La2Pd4SnSb3 (P-4m2, no. 115) by DFT (r2SCAN) -> lanthanum electric field gradient (Vzz) 2.88 ×10²¹ V/m², EFG asymmetry (La) 0.81, magnitude of the La quadrupole coupling constant 14.3 MHz, highest zero-field quadrupole resonance frequency of the La nuclei 2.86 MHz, tin electric field gradient (Vzz) -17.7 ×10²¹ V/m², EFG asymmetry (Sn) 0.00
Zr2PdGa3 (P6_3/mmc, no. 194) by DFT (r2SCAN) -> ε1 at 633 nm 4.3, ε2 at 633 nm 18
SrPdPtO6 (P312, no. 149) by hybrid DFT (HSE06) -> calculated energy band gap 1.0 eV
ScRhF6 (R-3, no. 148) by DFT (r2SCAN) -> bulk-to-shear modulus ratio 0.90, longitudinal wave speed cL 4.01 km/s, transverse acoustic velocity 2.69 km/s, Debye sound velocity vD 2.94 km/s, Debye temp. 370 K, amorphous limit of the lattice thermal conductivity 0.93 W m⁻¹ K⁻¹